Computed values

At the DFT-r2SCAN level, Ti5Mo2Rh (Pbam) shows a n(Ti 3d) per atom summed over filled states of 2.8, a centre of gravity of the occupied Ti 3d states with respect to the Fermi energy of -1.73 eV, a n(Mo 4d) per atom summed over filled states of 5.6, a centre of gravity of the occupied Mo 4d states with respect to the Fermi energy of -1.84 eV, a n(Rh 4d) per atom summed over filled states of 8.3 and a centre of gravity of the occupied Rh 4d states with respect to the Fermi energy of -3.50 eV.

At the DFT-r2SCAN level, Rb₂HgCdF₆ (Fm-3m, #225) shows a n(F 2p) per atom summed over filled states of 5.8 and a centroid of the occupied F 2p PDOS (E_VBM = 0) of -2.56 eV.

According to DFT-r2SCAN, Cs₈ZrMo₆O₂₄ (C2/m, #12) has a n(O 2p) per atom summed over filled states of 4.8 and a centroid of the occupied O 2p PDOS (E_VBM = 0) of -1.56 eV.

At the DFT-r2SCAN level, BaMg10Ag2 (Fmmm) shows a n(Ba 5p) per atom summed over filled states of 6.0, a centre of gravity of the occupied Ba 5p states with respect to the Fermi energy of -13.62 eV, a n(Ag 4d) per atom summed over filled states of 9.9 and a centre of gravity of the occupied Ag 4d states with respect to the Fermi energy of -5.10 eV.

At the r²SCAN+rVV10 level, RbHBrF (Cm) shows a n(Rb 4p) per atom summed over filled states of 6.0, a centroid of the occupied Rb 4p PDOS (E_VBM = 0) of -8.74 eV, a n(H 1s) per atom summed over filled states of 0.3, a centroid of the occupied H 1s PDOS (E_VBM = 0) of -6.39 eV, a n(Br 4p) per atom summed over filled states of 5.7 and a centroid of the occupied Br 4p PDOS (E_VBM = 0) of -0.45 eV.

At the r²SCAN+rVV10 level, CsK2TaPo4 (I-42m) shows a n(Po 6p) per atom summed over filled states of 4.7 and a centroid of the occupied Po 6p PDOS (E_VBM = 0) of -1.52 eV.

According to r²SCAN+rVV10, Cs₂PdPt₂S₄ (Fmmm, #69) has a n(Cs 5p) per atom summed over filled states of 6.0, a centroid of the occupied Cs 5p PDOS (E_VBM = 0) of -8.87 eV, a n(Pd 4d) per atom summed over filled states of 8.9, a centroid of the occupied Pd 4d PDOS (E_VBM = 0) of -2.80 eV, a n(Pt 5d) per atom summed over filled states of 8.7 and a centroid of the occupied Pt 5d PDOS (E_VBM = 0) of -2.86 eV.

At the r²SCAN+rVV10 level, KNaPaI6 (P-31c) shows a n(K 3p) per atom summed over filled states of 6.0, a centroid of the occupied K 3p PDOS (E_VBM = 0) of -14.07 eV, a n(Pa 6d) per atom summed over filled states of 2.4, a n(Pa 5f) per atom summed over filled states of 1.8, a centroid of the occupied Pa 5f PDOS (E_VBM = 0) of -0.92 eV and a n(I 5p) per atom summed over filled states of 5.3.

At the r²SCAN+rVV10 level, Cs₃NaNp₃S₈ (R-3m, #166) shows a n(Cs 5p) per atom summed over filled states of 6.0, a centroid of the occupied Cs 5p PDOS (E_VBM = 0) of -8.44 eV, a n(Np 6d) per atom summed over filled states of 2.3, a n(Np 5f) per atom summed over filled states of 3.9, a centroid of the occupied Np 5f PDOS (E_VBM = 0) of -0.74 eV and a n(S 3p) per atom summed over filled states of 4.7.

According to DFT-r2SCAN, LaPdHg (P-62m, #189) has a n(Hg 5d) per atom summed over filled states of 9.9 and a centre of gravity of the occupied Hg 5d states with respect to the Fermi energy of -7.66 eV.

According to DFT-r2SCAN, GdCuO3 (Pnma) has a n(Gd 5d) per atom summed over filled states of 1.2, a centroid of the occupied Gd 5d PDOS (E_VBM = 0) of -2.89 eV, a n(Gd 4f) per atom summed over filled states of 7.1, a centroid of the occupied Gd 4f PDOS (E_VBM = 0) of -2.36 eV, a n(Cu 3d) per atom summed over filled states of 9.0 and a centroid of the occupied Cu 3d PDOS (E_VBM = 0) of -2.98 eV.

At the DFT-r2SCAN level, Ce₃Co₁₁B₄ (P6/mmm, #191) shows a n(B 2p) per atom summed over filled states of 2.6 and a centre of gravity of the occupied B 2p states with respect to the Fermi energy of -4.06 eV.

At the r²SCAN+U level, InPuSn₂Cl₈ (P-1, #2) shows a n(Sn 5s) per atom summed over filled states of 1.9, a centroid of the occupied Sn 5s PDOS (E_VBM = 0) of -4.91 eV, a n(Sn 5p) per atom summed over filled states of 1.3, a n(Cl 3p) per atom summed over filled states of 5.4 and a centroid of the occupied Cl 3p PDOS (E_VBM = 0) of -2.87 eV.

According to r²SCAN+rVV10, NaCa₂AcS₄ (P2/m, #10) has a n(Ac 6d) per atom summed over filled states of 1.9, a n(Ac 5f) per atom summed over filled states of 0.5, a centroid of the occupied Ac 5f PDOS (E_VBM = 0) of -2.30 eV, a n(S 3p) per atom summed over filled states of 5.1 and a centroid of the occupied S 3p PDOS (E_VBM = 0) of -1.36 eV.

According to DFT-r2SCAN, Y3AgSn3 (C2/m) has a n(Y 4d) per atom summed over filled states of 2.1, a centre of gravity of the occupied Y 4d states with respect to the Fermi energy of -2.02 eV, a n(Ag 4d) per atom summed over filled states of 9.7, a centre of gravity of the occupied Ag 4d states with respect to the Fermi energy of -5.59 eV, a n(Sn 5s) per atom summed over filled states of 1.4 and a centre of gravity of the occupied Sn 5s states with respect to the Fermi energy of -7.85 eV.

According to DFT-r2SCAN, Na3LiHf2Se6 (C2/m) has a n(Hf 5d) per atom summed over filled states of 2.6, a n(Se 4p) per atom summed over filled states of 4.9 and a centroid of the occupied Se 4p PDOS (E_VBM = 0) of -2.06 eV.